{"formula": "Sc2SbAsSe3Te3", "case": "sheet", "xc": "PBE", "remark": "doubtful", "ionization potential [eV]": 5.04}
{"formula": "SnGe4Si7", "sg": "Cm", "case": "ε_[010] = +1.5%, uniaxial", "xc": "GFN1-xTB (tight binding)", "remark": "doubtful: the gap is so narrow that the bands may be inverted", "hole mass (harmonic mean over directions) [m_e]": 0.214}
{"formula": "AlCu2InO4", "sg": "P-3m1", "xc": "PBEsol", "mean electron mass [electron masses]": 0.50}
{"formula": "MnFeCO4", "sg": "Pnma", "xc": "PBE+U", "theoretical gap between filled and empty bands at the mesh's k-points, which can be wider than the band gap (0 if under 0.1 eV) [eV]": 2.42}
{"formula": "InGa2As3", "sg": "Cm", "xc": "PBE0", "theoretical band gap [eV]": 1.33}
{"formula": "Sr4Mn6SO16", "sg": "Fmm2", "xc": "PBE+U", "energy of formation [eV per atom]": -2.32}
{"formula": "Co2GeSi", "sg": "P2_1", "xc": "PBE", "mean distance from the Co site to its first shell of neighbours [Å]": 2.537}
{"formula": "Sr2ZrSnO6", "sg": "Amm2", "xc": "BLYP", "remark": "doubtful", "volume [Å³ per atom]": 14.8}
{"formula": "AuAgCd2", "sg": "Fm-3m", "case": "keeping the AuAgZn2 lattice", "xc": "MACE-MPA-0 (machine-learned potential)", "shear modulus (Hill average) [GPa]": 37.25, "Young's modulus (Hill average) [GPa]": 105.9, "elastic constant C11 [GPa]": 226.9, "elastic constant C12 [GPa]": 220.6, "elastic constant C44 [GPa]": 109.5, "Poisson's ratio (Hill average)": 0.421}
{"formula": "GaS (gallium(II) sulfide)", "sg": "F-43m", "xc": "r2SCAN", "remark": "doubtful: it includes the strain energy of another functional's geometry", "energy relative to the R-3m structure [meV/atom]": 557.9}
{"formula": "Si3Sn", "sg": "P-4m2", "case": "-0.8% biaxial strain in the (001) plane", "xc": "LDA", "remark": "without LO-TO splitting", "top optical phonon [cm⁻¹]": 465}
{"formula": "In7Sb5As2", "sg": "R3m", "xc": "PBEsol", "volume [Å³ per atom]": 32.8}
{"formula": "Sc4Te2Se", "sg": "R-3m", "xc": "r2SCAN", "density of states within about 0.2 eV of the Fermi level [states/eV per atom]": 0.904}
{"formula": "Si2CN4", "sg": "Aea2", "case": "-2.4% equibiaxial strain in (001)", "xc": "GFN1-xTB (tight binding)", "theoretical band gap [eV]": 3.97}
{"formula": "FeSi-type RuSi", "sg": "P213", "xc": "PBE", "remark": "doubtful: the gap is so narrow that the bands may be inverted", "mean electron mass [electron masses]": 1.01}
{"formula": "Pb4SSe3", "sg": "R-3m", "case": "ε_[11-20] = +2%, uniaxial", "xc": "GFN1-xTB (tight binding)", "volume [Å³ per atom]": 25.3}
{"formula": "Ca2HfPbO6", "sg": "P4/mmm", "xc": "PBEsol", "remark": "doubtful", "hole mass (harmonic mean over directions) [m_e]": 0.604}
{"formula": "CsMnCl3 (cesium manganese chloride)", "sg": "R-3m", "case": "ε_[1-100] = +3%, uniaxial", "measured": "unstrained CsMnCl3 (CsMnCl3 I (rhombohedral, 9-layer), R-3m): density = 3.48 g/cm³ (immersion); unstrained CsMnCl3 (CsMnCl3-I, rhombohedral, R-3m): a = 7.288, c = 27.44 Å", "xc": "PBEsol", "remark": "not the ground state", "lattice constant a [Å]": 7.352, "lattice constant c [Å]": 26.81, "density [g/cm³]": 3.572, "mean distance to the nearest neighbour [Å]": 2.714, "shortest distance from Mn to its first shell of neighbours [Å]": 2.491, "longest distance from Mn to its first shell of neighbours [Å]": 2.543}
{"formula": "ZrO2", "sg": "P42/nmc", "xc": "PBE+U", "lowest optical phonon at the zone centre (negative if imaginary) [cm⁻¹]": 73.25}
{"formula": "PbZnS2", "sg": "P-6m2", "xc": "HSE06", "theoretical band gap [eV]": 0.76}
{"formula": "mohite (dicopper tin trisulfide)", "case": "ε_[010] = -0.8%, uniaxial", "xc": "LDA", "energy relative to the unstrained cell [meV/atom]": 0.336, "uniaxial stress, positive in tension [GPa]": -0.705}
{"formula": "Ti3NbCo12", "sg": "Cmmm", "xc": "PET-OMat-S (machine-learned potential)", "remark": "without LO-TO splitting", "top optical phonon [cm⁻¹]": 279}
{"formula": "PbPS3", "case": "two-dimensional crystal", "xc": "PBE", "theoretical smallest direct gap [eV]": 2.107}
{"formula": "In4PAs3", "sg": "P-43m", "case": "-0.8% uniaxial strain along [111]", "xc": "MS2", "energy relative to the unstrained cell [meV/atom]": 0.552, "uniaxial stress, positive in tension [GPa]": -0.769}